| crystal | space group | case | theory | remark | result |
|---|---|---|---|---|---|
| a-Al2O3 with 7.2 F/nm² | - | ligand transfer F* + GeCl4 → Cl* + GeFCl3, which hands Cl to a top Al atom (originally bonded to 2 O and 2 F), surface unit cell of 1.11 nm² | r2SCAN+rVV10 | one patch of a glass that a learned potential made; the surface is metastable, as it has a lower form | r(Cl–Al) for the newly formed bond, product 2.08 Å |
| gas-phase dissociative electron attachment e⁻ + BCl2(iPr-amd) → BCl2⁻ + iPr-amd | - | iPr-amd: N,N'-diisopropylacetamidinato | B2GP-PLYP-D3(BJ)//ωB97X-D3(BJ) | not checked against measurements | 0 K thermochemical threshold energy 4.26 eV |
| perovskite-phase CaTiO3 with Nd occupying 4 of the Ca sites and Al occupying 4 of the Ti sites in 8 formula units | - | stress-free P1 structure, one SQS configuration | DFT-PBEsol | not checked against measurements | lowest optical phonon frequency ω(Γ) for the 40-atom cell with no LO-TO correction 81 cm-1; maximum optical phonon frequency at Γ (40-atom cell, LO–TO splitting neglected) 793 cm-1 |
| monoclinic HfO2 | P21/c | Nb on Hf's site next to interstitial N, charge +1, spin 1/2, about C1 symmetry, nucleus: O with 3 Hf at 2.05 to 2.08 Å and 1 O at 2.36 Å, 3.17 Å from the atom with the most spin | DFT-HSE06 | this charge is never the stable one | oxygen-17 hyperfine interaction tensor eigenvalue closest to zero -3.98 MHz; intermediate-magnitude principal value of the ¹⁷O hyperfine tensor -4.28 MHz; principal component of A(¹⁷O) with the largest absolute value -21.8 MHz; core correction A_1c to the ¹⁷O Fermi-contact hyperfine coupling 4.79 MHz |
| clean Al(111) surface | - | surface Al atom (bonded to 9 Al, and to W of the adsorbate; level with the adsorbate-free surface's top heavy atom; one of 2 alike) beside the adsorbed product of the step WCl5 → WCl4* + Cl*, surface concentration Γ = 0.91 nm⁻² | r2SCAN ΔSCF on r2SCAN+rVV10 geometries | its lab check passed, but had no case like this; the product may have lower forms | Al 2p3/2 core-level binding energy relative to E_F (calibrated against one experimental peak) 72.46 eV; aluminum 2p3/2 core-electron binding energy shift (ΔCEBE) from the same level in the substrate -0.19 eV; Al 2p3/2 core-level shift excluding final-state screening, relative to the same line of the substrate -0.26 eV; core-hole screening contribution to the Al 2p3/2 BE shift relative to the substrate signal 0.07 eV |
| amorphous InGaZnO4 with 6.9 OH/nm² | - | band of the antisymmetric Zn-O stretch of O bonded to Al and two Zn (one mode per cell) at the reacting site after the step O-AlCl2* + H2O → O-AlCl(OH)* + HCl (earlier: AlCl3 monomer binds at O-H and loses Cl as HCl), 1.2 nm² supercell | DFT-PBEsol | not checked against measurements; one small patch, and a learned potential made the glass; the product may have lower forms | infrared intensity per cell for polarization perpendicular to the surface 1.2 km/mol |
| amorphous In-Ga-Zn oxide (In:Ga:Zn = 4:1:1) | - | O atom (bonded to 1 In, 1 Ga and 1 Zn; 3.17 Å from the defect) at an O vacancy holding one H (charge +1; as H on metal; the missing O was bonded to 2 In, 1 Ga and 1 Zn; nearest metals Ga at 1.6 Å, Zn at 2.1 Å, In at 2.4 Å, In at 2.5 Å and Ga at 3.2 Å) | LAK on r2SCAN geometries | such values missed their lab check; a learned potential made the glass | ¹⁷O NMR quadrupolar coupling parameter C_Q 4.88 MHz |
| gas-phase dissociative ionization e⁻ + Ir(NMe2)2 → Ir(NMe2) + NMe2⁺ (rearranged) + 2 e⁻ | - | - | CCSD(T)//ωB97X-D3(BJ) | not checked against measurements | 0 K thermochemical threshold energy 9.34 eV |
| orthorhombic (Pca2_1) Hf0.5Zr0.5O2(001) ferroelectric capacitor with Mo(110) electrodes at zero bias | - | 8-cation-plane ordered alloy film, Mo (bcc) strained to match, abrupt contacts, up-polarized single-domain state, P vs. cubic fluorite, top contact with 1/2 added F per terminal cation | RPBE on r2SCAN+rVV10 geometries | not checked against measurements | out-of-plane electric field E_film (negative if opposed to the polarization P) 1.5 MV/cm |
| Ge(111), with one H on each top Ge atom | - | etch step (*Ge)GeH3 + HF(g) + H2O(g) → *GeH + GeH3F(g) + H2O(g) (HF breaking the last Ge-Ge back bond, with H2O as the proton's relay), 1.25 nm² cell | HSE06-D3(BJ)//r2SCAN+rVV10 | r2SCAN+rVV10 missed its lab check on barriers | activation energy from the adsorbed state 1.69 eV; transition state energy E_TS referenced to the free reactants 1.00 eV; reverse barrier from the adsorbed products 1.25 eV |
| one Br atom on free-standing graphene with a divacancy whose 4 rim atoms each carry one H | - | - | rev-vdW-DF2 on r2SCAN+rVV10 geometries | r2SCAN+rVV10 missed the one such barrier measured; partly strain, at r2SCAN+rVV10's lattice constant | relative energy ΔE at the permeation TS (vs. free atom) 2.96 eV; through-sheet TS energy relative to ½ Br2 4.19 eV; energy relative to an adatom on the pristine sheet, at the transition state for passing through 3.82 eV |
| amorphous Al2O3 on amorphous In3GaZn2O8 | - | O atom (bonded to 1 N at 1.39 Å and 2 Ga at 1.92 to 2.02 Å; bonded to the added N; 1.9 Å into the amorphous In3GaZn2O8 from the interface) at an O vacancy with added NH (charge +6; 0.6 Å into the amorphous In3GaZn2O8 from the interface) in a stack | r2SCAN ΔSCF on HSE06 geometries | atoms' shifts narrowly missed their lab check; one small model of the interface; includes a wider rearrangement of the stack; an unsure alignment; atoms move off their sites; the passivant doesn't stay bonded at the defect | O 1s binding energy shift with respect to the same atom without the defect 3.97 eV |
| M-phase (P21/c) ZrO2 (-111) film with 6 layers of metal ions and vacuum on both sides | - | bare slab, 1 Zn_Zr + 1 V_O per 44 Å² cell, Zn in the 2nd cation layer | r2SCAN+rVV10 | not checked against measurements | average bond-vector distortion on doping, cation layer 1 counted from the dopant side 0.86 Å; average bond-vector distortion on doping, cation layer 2 counted from the dopant side 0.50 Å; average bond-vector distortion on doping, cation layer 3 counted from the dopant side 0.20 Å; average bond-vector distortion on doping, cation layer 4 counted from the dopant side 0.10 Å; average bond-vector distortion on doping, cation layer 5 counted from the dopant side 0.06 Å; average bond-vector distortion on doping, cation layer 6 counted from the dopant side 0.05 Å |
| N2H4 on Ru(10-15) in the presence of preadsorbed acac (1.8 ligands/nm²) | - | 1.69 nm² cell, acac: acetylacetonate | RPBE//rev-vdW-DF2 | the same calculation in rev-vdW-DF2 missed its lab check on clean surfaces | adsorption energy E_ads (negative = bound) -1.25 eV |
| V_O near the interface of nitrided SiO2 on Si(110) | - | within a-SiO2, 0.6 Å beyond interface 1, first shell of 2 Si | DFT-HSE06 | one site in one model; shallow levels aren't counted | stable charge state throughout the Si band gap 0.00 e |
| the reaction 2 Mo(C6H6)2(g) + 1/2 (CH3)2NNH2(g) → Mo2N(s) + 4 C6H6(g) + CH4(g) | - | - | RPBE//rev-vdW-DF2 | this method missed its lab check, putting depositions too far uphill | reaction energy from total electronic energies -5.25 eV; thermodynamic driving force as ΔG of reaction at 200 °C, each gas at 1 bar -7.20 eV; thermodynamic driving force as ΔG of reaction at 300 °C, each gas at 1 bar -7.59 eV; thermodynamic driving force as ΔG of reaction at 400 °C, each gas at 1 bar -7.97 eV |
| the aqueous cleavage of the Zr-O bond of Zr(OH)F2-OZr(OH)3 (a cluster model of ZrO2) by H3PO4 | - | 3 further explicit waters, etchant at 1 mol/L, a path on which the metal first binds the new group | ωB97M-V/SMD//B3LYP-D4 | this method missed its lab check; the change with temperature is unreliable; the metal has fewer neighbors than in many solids, so may react far more easily than its film; the metal may hold too few waters; ωB97M-V's barriers on metals are below measured ones; forms with a further bridge, which can be much lower, were left out | free energy of activation ΔG_act (80 °C, max. rise from reactants or any prior minimum) 49.8 kJ/mol; log10 k (Eyring, per bond, k in s⁻¹, 80 °C, 1 M etchant) 5.5; free energy of activation ΔG_act (160 °C, max. rise from reactants or any prior minimum) 51.3 kJ/mol; log10 k (Eyring, per bond, k in s⁻¹, 160 °C, 1 M etchant) 6.8 |
| a-In–Ga–Zn–O with cation ratio In:Ga:Zn = 5:1:6 | - | In atom (bonded to 5 O; to 6 O without the defect; 2.33 Å from the defect) at an O vacancy (charge +2; the missing O was bonded to 3 In; nearest metals In at 2.1 Å, In at 2.3 Å, In at 2.4 Å, In at 3.0 Å and In at 3.2 Å) | LAK on r2SCAN geometries | such values missed their lab check, which had only other elements; a learned potential made the glass | C_Q(¹¹⁵In) -240 MHz |
| Ga-Zn-O in the amorphous phase (Ga:Zn at. ratio 1:2) | - | O atom (bonded to 3 Zn at 1.85 to 1.89 Å), defect-free, melt-quenched sample 7 | HSE06 on r2SCAN geometries | such values missed their lab check; a learned potential made the glass | ¹⁷O NMR quadrupolar coupling parameter C_Q 4.01 MHz |
| 4H-SiC | - | Cu substitutional on Si (Cu_Si), 4H polytype, charge -3, on the Si site with 4 C at 1.89 to 1.90 Å, atom: Si with 4 C at 1.80 to 1.91 Å, 3.0 Å from the defect | DFT-r2SCAN | - | ground-state q_Bader(Si) 2.77 e; change in Si Bader charge relative to the perfect crystal 0.01 e |
| diamond cubic Si | Fd-3m | Au on Si's site next to interstitial Si, net spin 1 μB at charge 0 and 0 μB at charge -1, in a metastable form at charge -1 | DFT-r2SCAN | it has rearranged away from the named sites; one charge is never the lowest (negative U); one charge would lose its carrier to a band; this method missed its lab check | trap level E_t − E_v (0/−1) 0.78 eV; trap depth E_c − E_t (0/−1) -0.01 eV |
| elementary step SiH3CH3* → SiH2CH3* + H* on CoSi2(111) (Si termination) with acac pre-adsorbed at 3.4 per nm² | - | 1.49 nm² cell, acac: acetylacetonate | harmonic transition-state theory on r2SCAN+rVV10//rev-vdW-DF2 | the same calculation in rev-vdW-DF2 missed its lab check on clean surfaces' barriers; the layer has a lower arrangement that the search missed | log10(s_r) at 300 °C, with s_r the reactive sticking coefficient without blocking by the layer -7.7 |
| layered hexagonal (held flat) GaN with In on 8.33% of the cation sites | - | clamped to the wurtzite phase's (0001) plane at +3% biaxial strain, one quasi-random Ga44In4N48 cell | DFT-PBEsol | not checked against measurements | energy referenced to the wurtzite film 407.5 meV per formula unit |
| ligand-exchange pathway from Pt(CH3)2(CO)2 + SiCl(CH3)3 to Pt(CH3)Cl(CO)2 + Si(CH3)4 in the gas phase | - | - | transition-state theory with Eckart tunneling on PW6B95-D3(BJ)//ωB97X-D3(BJ) | not checked against measurements | log10(k_∞/cm³ molecule⁻¹ s⁻¹) at 100 °C -43.7; log10(k_∞/cm³ molecule⁻¹ s⁻¹) at 200 °C -37.8; log10(k_∞/cm³ molecule⁻¹ s⁻¹) at 300 °C -33.9; log10(k_∞/cm³ molecule⁻¹ s⁻¹) at 400 °C -31.1 |